Simulation summary

crystal	space group	case	theory	remark	theoretical bandgap [eV]	observed
alpha-HScO2	Pnma	-	LDA	-	4.53	-
trigonal AlIn₂P₃	P3̄m1	-	LDA	-	0.00	-
monoclinic TaGaSe₄	P2/m	-	PBEsol	-	0.00	-
trigonal Ge₅Si	P3m1	-	HSE06	-	0.91	-
rhombohedral AlRu₄NbTi₂	R3̄m	+1.6% biaxial strain in the (11-20) plane, other dimensions held	PBE	-	0.00	-
tetragonal ordered AlAs₀.₈Sb₀.₂	I4̄m2	-0.5% biaxial strain in the (001) plane	PBE+D3(BJ)	-	1.16	-
cubic perovskite TiBaO₃	-	-	GW (G₀W₀@PBE)	-	3.05	band gap 3.41 eV (thermal gap from high-temperature equilibrium conductivity (above 600 C), conductivity minimum vs PO2)
orthorhombic FeMn₂Ge	Ama2	-1.5% uniaxial strain along [001]	PBE	-	0.00	-
monoclinic AlGaIn₂N₄	Cm	-	PBE0	-	2.32	-
trigonal ordered InSe₀.₇₅S₀.₂₅	P3m1	P3m1 order with 17% unlike pairs	PBE+D3(BJ)	-	0.36	-
hexagonal AlN	P6̄m2	started as P-6m2	HSE06	-	2.95	AlN (hexagonal, P63mc): band gap 6.28 eV (0 K)
tetragonal ordered SnS₀.₅Te₀.₅	P4/mmm	-	HSE06	doubtful: the step to a band edge, which was taken from another method's bands, may not hold here	0.00	-